DFT results

compound  symmetry  system  theory  remark  result
tetragonal RuPt2  I4/mmm, #139  neutral H_i center, 27-atom cell  EV93  -  near-Fermi-level density of states (DOS, window half-width ≈ 0.4 eV) 1.331 states/eV per atom
hexagonal Ti6SiC2  P-6, #174  -  MS-PBEl  -  ΔH_f -0.50 eV per atom
tetragonal NbV5W4  P4/mmm, #123  -  BLYP  -  near-Fermi-level density of states (DOS, window half-width ≈ 0.2 eV) 0.978 states/eV per atom
Ni5Ge  -  slab model of the (100) surface, about 11 Å thick  LDA  -  near-Fermi-level density of states (DOS, window half-width ≈ 0.2 eV) 1.565 states/eV per atom; electron spin polarization in an energy window around E_F -22.61 %; largest on-site spin moment 0.166 μ_B
tetragonal Ti3MoRh2  P4/mmm, #123  -  r2SCAN  -  near-Fermi-level density of states (DOS, window half-width ≈ 0.4 eV) 0.700 states/eV per atom
orthorhombic Sr4MoVO8  Cmmm, #65  neutral Vac_Sr center (site 2 of 2), 28-atom cell, from the pure elements  r2SCAN  -  energy of formation 4.18 eV
orthorhombic Lu2TlF7(100) surface  Cmmm, #65  10.3 Å film  HSE06  -  computed band-gap energy 6.43 eV
trigonal HfWSi2C4  P3m1, #156  -  r2SCAN+SOC  -  near-Fermi-level density of states (DOS, window half-width ≈ 0.4 eV) 0.331 states/eV per atom
trigonal ordered Hf0.5Ti1.5C  P-3m1, #164  -  TM  -  near-Fermi-level density of states (DOS, window half-width ≈ 0.4 eV) 0.810 states/eV per atom
Y2ScInN4  Pmm2  Cd substituting for In, 1 in 4  OFR2  doubtful: the moment doesn't fit the electron count, so bands are partly filled on this k-mesh  total magnetic moment per cell 0.610 μ_B; largest on-site spin moment 0.079 μ_B
cubic UAl3  Pm-3m, #221  In_Al center, 1 in 24  LDA  not the ground state  near-Fermi-level density of states (DOS, window half-width ≈ 0.4 eV) 1.627 states/eV per atom; electron spin polarization in an energy window around E_F 39.46 %; total magnetic moment per cell 16.34 μ_B; largest on-site spin moment 1.607 μ_B
orthorhombic Co2WSiGe  Cmcm, #63  -  r2SCAN  -  bulk modulus B_0 227 GPa
orthorhombic Rb2PdN2O4Cl2(001) surface  Cmce, #64  11.6 Å film  HSE06  -  CBM depth below vacuum 3.42 eV
thortveitite-type Sc2Ge2O7  -  Bi_Ge center, 1 in 6  PET-OMat-S (machine-learned potential)  -  substitution energy 3.89 eV
tetragonal Nb3Al2(100) surface  P4/mbm, #127  13.9 Å film  r2SCAN+SOC  -  near-Fermi-level density of states (DOS, window half-width ≈ 0.2 eV) 0.628 states/eV per atom
tetragonal LaAlO  P4/nmm, #129  -  PBEsol  -  volume 21.9 Å^3/atom